Calculated properties

Crystal	Space group	Functional	Result
LaIrP	I41md	r2SCAN meta-GGA	ħω_p 3.15 eV; RMS Fermi velocity 3.88 ×10⁵ m/s; ρλ 20.0 ×10⁻¹⁶ Ω m²; ωp,min 2.81 eV; ωp,max 3.31 eV; best-axis ρλ 17.9 ×10⁻¹⁶ Ω m²
Rh₆Sn₅B₂	P6̄2m	r2SCAN meta-GGA	bulk modulus K 164 GPa
OsTe₂ (osmium ditelluride)	Pnnm	r²SCAN + SOC	VB spin splitting 0.00 meV; valence-band spin-splitting coefficient α 0.00 eV Å; conduction-band spin splitting 0.00 meV; spin-splitting strength α in the conduction band 0.00 eV Å
SrCa₂Te₃	Immm	r²SCAN+rVV10	atomic volume 34 Å³ per atom
Eu₂IrGa₃	P6₃/mmc	r2SCAN meta-GGA	largest sphere-integrated spin magnetic moment 6.78 μB; energy of the lowest competing magnetic order relative to the lowest altermagnetic order -1.9 meV per magnetic atom
SrPd₄CuSn₂	R3̄m	r2SCAN meta-GGA	bulk resistivity times mean free path along the axis where the product is largest 26.5 ×10⁻¹⁶ Ω m²
BaNiSi	P4/nmm	r²SCAN+rVV10	average net Bader charge per Ba atom 0.93 e; average net Bader charge per Ni atom -0.58 e; average net Bader charge per Si atom -0.35 e
ScNiIn5	P4/mmm	r2SCAN meta-GGA	optical dielectric constant (real part, 633 nm) -3.5; absorptive part ε2 of the complex permittivity for 633 nm light 30